AlCu3S4 [I-42m, tetragonal], +0.75% uniaxial strain along [001] / PBEsol+DMFT / calculated electronic band gap 0.0 eV
W3MoSe8 [P-6m2] / rVV10 / average volume per atom 21 A^3/atom
Mg5S4Se [C2/m] / r2SCAN (remark: doubtful) / hole effective mass (harmonic mean over directions) 0.729 m0
ordered Sn0.2Si0.4Ge0.4 [Cm, monoclinic], at 1 GPa / PET-OMAD-S (machine-learned potential) / frequency of the lowest Γ-point optical mode (negative values denote imaginary frequencies) 48.28 cm^-1
PdRb2Se2 [Immm, orthorhombic], on the lattice of Cs2PdSe2 / PBEsol (remark: doubtful) / ε∞ (isotropic average) 6.356 / directionally averaged long-wavelength refractive index 2.521
FeO3Sb [Pm, monoclinic] / BLYP (remark: not the ground state) / maximum local spin moment 3.924 μ_B
O7P2Te2 [C2/m, monoclinic] / r2SCAN+rVV10 (remark: doubtful) / hole effective mass (harmonic mean over directions) 1.497 m0
La3Rh2In3 [P-62m], on the lattice of Sc3Rh2In3 / HSE12s / near-Fermi-level density of states (DOS, window half-width ≈ 0.2 eV) 0.626 states/eV per atom